Simulation summary

crystal & space group & functional & result \\
\hline
C3H6Br2Cu2N6 & P21/m & r2SCAN+SOC & spin splitting ΔEVB 0.00 meV; valence-band spin-splitting strength αv 0.00 eV Å; conduction band spin-splitting energy 0.00 meV; SOC-induced spin-splitting parameter α (conduction band) 0.00 eV Å \\
NbPtGa & P-6m2 & r²SCAN & worst-axis ρ0λ 19.4 ×10⁻¹⁶ Ω m² \\
CsBCl3 & Pnnm & r2SCAN+rVV10 & nearest-neighbour spacing d(B–B) 1.70 Å; dNN(B–Cl) 1.90 Å; dNN(Cs–Cl) 3.50 Å \\
BaFeNpO5 & C2/c & r2SCAN+U shifted to the HSE06 gap & static refractive index n(0) 2.17; ε∞ 4.69; index of refraction at 589 nm 2.53; Δn(λ → ∞) 0.139; birefringence Δn at 589 nm 0.483; direct optical absorption onset E_onset at 1 μm⁻¹ 2.11 eV \\